Pd2CoNiGe2 (P-4m2) | r²SCAN | volume per atom 13 A^3/atom
InBiTe (Pnma) | PET-OMat-S (machine-learned potential) (remark: doubtful: it relaxed to a cell whose proportions differ from the given one's by over 8%; without LO-TO splitting) | highest phonon wavenumber at q = 0 (without LO–TO splitting) 166 cm-1
Pd12Mn3Mo (P4/mmm), at 1.5 gigapascals | GGA-PBEsol | volume change -0.750 %
Cu3Fe (I4/mmm) | r²SCAN | heat of formation 0.1 eV atom⁻¹
ReMo2SSe5 (Cm) | LDA | density of states within about 0.2 eV of the Fermi energy 0.542 states/eV per atom
BaPd3Ni2 (P6/mmm) | PET-OMat-S (machine-learned potential) | heat of formation -0.2 eV atom⁻¹
TiCo2Mo (I4/mmm), at 5 gigapascals | r²SCAN | volume per atom 12 A^3/atom
HNiSe2 (Pmn21) | BEEF-vdW | optical reflectance for 589 nm light 49.06 % | optical constant n at 589 nm 2.097 | k at 589 nm 2.622 | optical constant n at 193 nm 1.764 | k at 193 nm 0.859
IrLi2KH6 (P-3m1) | HSE | theoretical smallest direct gap 3.813 eV
In3Al2PSb4 (C2) | HSE | theoretical energy gap 1.1 eV
Sn2CdO3 (P21/m) | r²SCAN+rVV10 | heat of formation -1.3 eV atom⁻¹
Ba2AlPbS6 (P4/mmm) | r²SCAN | heat of formation -1.2 eV atom⁻¹
Ga2Ni4GdLa (P-6m2) | GGA-PBEsol | density of states within about 0.2 eV of the Fermi energy 0.641 states/eV per atom | degree of spin polarisation around EF 0.58 % | VRH shear modulus G 38.06 GPa | VRH Young's modulus 100.5 GPa | C11 187.1 GPa | C12 84.09 GPa
SnNiCu2 (R3m), at 2.5 gigapascals | optB88-vdW | density of states within about 0.2 eV of the Fermi energy 0.397 states/eV per atom
Bi2Si2O7 (C2/m), under biaxial strain of +0.5% in the (001) plane | r²SCAN | volume per atom 14 A^3/atom
Cu2Cr2SbS6 (C2/m), UUD spin structure | WC | total magnetic moment per atom 0.1 μ_B/atom
Sc2S3 (scandium(III) sulfide) (Fddd) | HSE | theoretical smallest direct gap 2.036 eV | median optical transition energy 5.597 eV [measured: band gap = 2.8 eV]
FeCo2Sn (P4/mmm), +0.8% biaxial strain in the (001) plane | PBEsol+DMFT | largest paramagnetic-state d-shell local moment at long times 2.558 μB | largest unscreened (instantaneous) d-shell local moment 2.748 μB
Ir2Ni (P-3m1) | r²SCAN | volume per atom 13 A^3/atom
SnGe2C (P3m1) | r²SCAN+rVV10 | density of states within about 0.2 eV of the Fermi energy 0.302 states/eV per atom
Zr3Pt2Si4 (C2/m), +0.75% biaxial strain in the (010) plane | GGA-PBEsol | optical reflectance for 589 nm light 53.09 % | optical constant n at 589 nm 3.388 | k at 589 nm 3.104 | optical constant n at 193 nm 2.002 | k at 193 nm 2.430
InCoMn2 (F-43m) | LDA (VWN) (remark: doubtful) | theoretical energy gap 0.0 eV
Pd6Se (R-3m), -2% uniaxial deformation along [1-100] | GGA-PBEsol (remark: doubtful: the average over energy may be far from the value at the Fermi level itself, and can even change the other way) | density of states within about 0.2 eV of the Fermi energy 0.813 states/eV per atom
Cd4SeS3 (Cmmm) | SevenNet-0 (machine-learned potential) | heat of formation -0.5 eV atom⁻¹
Y4Pt3Ga (Pmm2), +2% biaxial strain in the (001) plane, other dimensions held | PET-OMAD-S (machine-learned potential) | strain energy Es 10.11 meV/atom | average in-plane normal stress (+ tensile, − compressive) 3.545 GPa
Ga6N3P2As (Pmm2) | MS-PBEl | density of states within about 0.4 eV of the Fermi energy 0.057 states/eV per atom
AgPt2Cr (P4/mmm) | SevenNet-l3i5 (machine-learned potential) | K0 172 GPa
CrSnInCl6 (P3) | N12 (remark: doubtful: it includes the strain energy of another functional's geometry) | heat of formation -0.9 eV atom⁻¹
Au6InSn (Pmmm) | PET-MAD-S 1.6 (machine-learned potential) | ΔE vs. I4/mmm order 0.678 meV/atom
Zn2Cd3SeTe4 (Cm) | PET-MAD-S 1.6 (machine-learned potential) | volume per atom 31 A^3/atom
Ag2AlInO4 (P2/m) | GGA-PBEsol (remark: without LO-TO splitting) | highest phonon wavenumber at q = 0 (without LO–TO splitting) 643 cm-1
Ca3Mg3In2Ga (P-62m) | HSE | theoretical energy gap 0.0 eV